First-principles data

Crystal & Symmetry & Theory & Result \\
\hline
La4RhPtAu2 & P2/m & DFT-r2SCAN & bulk modulus B$_0$ 66 GPa \\
BaV$_2$O$_6$ & P2$_1$/c, No. 14 & DFT-r2SCAN & effective mass of holes in the c direction 1.4 mₑ; m$_h$* along b 1.6 mₑ \\
Zr$_2$Pd$_4$Pt & C2/m, No. 12 & DFT-r2SCAN & cell volume per atom 16.5 Å³ per atom \\
VMnNi$_4$ & C2/m, No. 12 & DFT-r2SCAN & average QTAIM atomic volume of V 9.6 Å³; average QTAIM atomic volume of Mn 10.5 Å³; average QTAIM atomic volume of Ni 11.8 Å³ \\
ScUSe$_3$ & Cmcm, No. 63 & DFT-r2SCAN & Fermi-level DOS projected onto Sc 3d orbitals (per eV per Sc atom) 0.092; Fermi-level DOS projected onto U 6d orbitals (per eV per U atom) 0.043; Fermi-level DOS projected onto U 5f orbitals (per eV per U atom) 0.33; Fermi-level DOS projected onto Se 4p orbitals (per eV per Se atom) 0.013 \\
Cr$_2$Ni$_3$Rh$_3$ & Pmmm, No. 47 & DFT-r2SCAN & bulk resistivity times mean free path along the axis where the product is largest 11.4 ×10⁻¹⁶ Ω m²; current spin polarisation P 40 % \\
Y$_2$Ru$_3$ & Cmce, No. 64 & DFT-r2SCAN & cell volume per atom 20.0 Å³ per atom \\
Co$_2$RhIrSe$_8$ & P2/m, No. 10 & DFT-r2SCAN & E$_{form}$ -0.38 eV/atom \\